Task: estimate the MACE-MPA-0 (machine-learned potential) result for MgCu2SiSSe3 [Cm] (remark: without LO-TO splitting).
Answer: highest zone-center phonon frequency 427 cm⁻¹

Q: What does r²SCAN+D3(BJ)-ATM give for Na2LiAg3C6 [R32]?
A: The calculated smallest direct gap is 2.687 eV.

Q: What does DFT-PBEsol give for In3Cr2NiO6 [C2/m] (remark: not the ground state)?
A: The net magnetic moment is 0.59 μB per atom.

Q: What does DFT (r2SCAN) give for ordered Ta0.25Nb0.75Pd [I4/mmm]?
A: The volume is 16.1 Å³ per atom.

Task: estimate the DFT-PBEsol result for TaW3 [P2/m] (remark: without LO-TO splitting).
Answer: highest zone-center phonon frequency 211 cm⁻¹

Q: What does DFT (LDA) give for WCuNi2 [I-4m2]?
A: The formation energy is 0.10 eV per atom.

Q: What does PET-OMat-S (machine-learned potential) give for ZrVAg [P4/nmm]?
A: The formation energy is -0.01 eV per atom.

Q: What does DFT-PBEsol give for V7Ru [Im-3m]?
A: The volume is 12.9 Å³ per atom.

Task: estimate the DFT (r2SCAN) result for Mg2SnO4 [Pbam].
Answer: formation energy -2.52 eV per atom

Task: estimate the rVV10 result for TiSn2Se6 [C2/m] (-3.6% uniaxial strain parallel to [010]).
Answer: lowest optical phonon at the zone centre (negative if imaginary) 28.90 cm⁻¹

Q: What does r²SCAN+D3(BJ) give for MgAl2Te4 [R-3m]?
A: The hole mass (harmonic mean over directions) is 1.432 m_e.

Q: What does optPBE-vdW give for BaLa2Cu [P4mm]?
A: The volume is 34.7 Å³ per atom.

Task: estimate the EAM (force field) result for PtAu [R-3m].
Answer: volume 16.0 Å³ per atom

Task: estimate the DFT (r2SCAN) result for Sn2Bi2Te5 [Cm].
Answer: calculated band gap 0.00 eV

Task: estimate the DFT (r2SCAN) result for Y2Ni2Ga [Immm] ((001) biaxial strain, ε = +0.75%).
Answer: longest distance from Ni to its first shell of neighbours 2.953 Å and strain normal to the (001) plane -0.794 %

Q: What does DFT (LDA) give for YGaO3 [R3c]?
A: The longitudinal speed of sound in a polycrystal is 6.693 km/s, the transverse speed of sound in a polycrystal is 3.497 km/s and the elastic Debye temperature is 522.5 K.

Q: What does hybrid DFT (HSE06) give for YGa3Al2 [P-3m1] (remark: doubtful: it includes the strain energy of another functional's geometry)?
A: The formation energy is -0.36 eV per atom.

Q: What does HLE17 give for TiCoIrAl [Pmmm] (using the TiCoNiAl cell parameters)?
A: The density of states within about 0.2 eV of the Fermi level is 0.386 states/eV per atom, the mean Fermi velocity is 4.038 10⁵ m/s, the spin polarisation near the Fermi level is 68.53 % and the largest spin moment on one atom is 1.106 μB.

Q: What does DFT (r2SCAN) give for ordered Cd0.6Zn0.4Se0.4Te0.6 [R3m] ((0001) biaxial strain, ε = -1.5%)?
A: The energy relative to the unstrained cell is 3.772 meV/atom and the mean in-plane stress, positive in tension is -1.370 GPa.

Task: estimate the HISS result for NbW2B6 [R-3m].
Answer: density of states within about 0.4 eV of the Fermi level 0.259 states/eV per atom

Task: estimate the DFT-PBEsol result for Ba3Sr [I4/mmm].
Answer: density of states within about 0.2 eV of the Fermi level 1.641 states/eV per atom, mean Fermi velocity 2.353 10⁵ m/s, Drude plasma energy (mean over directions) 2.213 eV, Drude plasma energy (in the basal plane) 2.166 eV, Drude plasma energy (along c) 2.305 eV and resistivity times mean free path, ρλ (mean over directions) 28.15 10⁻¹⁶ Ω m²

Task: estimate the rSCAN result for SrAuSi [P-6m2].
Answer: density of states within about 0.2 eV of the Fermi level 0.497 states/eV per atom and mean Fermi velocity 5.950 10⁵ m/s

Task: estimate the HSE12s result for Y4AsS3 [I4/mmm].
Answer: volume 21.8 Å³ per atom

Task: estimate the r²SCAN+SOC result for CuAuSn [R-3m].
Answer: formation energy 0.01 eV per atom

Task: estimate the MACE-MPA-0 (machine-learned potential) result for V7Cu [Im-3m].
Answer: bulk modulus 165 GPa

Q: What does SevenNet-l3i5 (machine-learned potential) give for Ni6SnSb [P-6m2]?
A: The bulk modulus is 166 GPa.

Q: What does GLLB-SC give for Ruddlesden-Popper Ba2ZrO4 [I4/mmm] (-1% uniaxial strain along [100])?
A: The calculated smallest direct gap is 6.102 eV.

Q: What does hybrid DFT (HSE06) give for YTiNbIr2 [I-4m2] (remark: doubtful: it includes the strain energy of another functional's geometry)?
A: The formation energy is -0.85 eV per atom.

Q: What does rVV10 give for PtSnTe3S [P3m1] (uniaxial strain ∥ [11-20]: +1%, transverse dimensions constant)?
A: The calculated band gap is 0.00 eV.

Task: estimate the hybrid DFT (HSE06) result for In2AlGaSe4 [Cm].
Answer: energy of mixing from InAlSe2 and InGaSe2 in the Cm structure 0.885 meV/atom and hole mass (harmonic mean over directions) 0.393 m_e

Task: estimate the r²SCAN+rVV10 result for Zn3MoO6 [R-3].
Answer: formation energy -1.76 eV per atom

Q: What does MS0 give for CsRb2At3 [P-3m1] ((0001) biaxial strain, ε = +1%)?
A: The energy relative to the unstrained cell is 0.351 meV/atom and the mean in-plane stress, positive in tension is 0.102 GPa.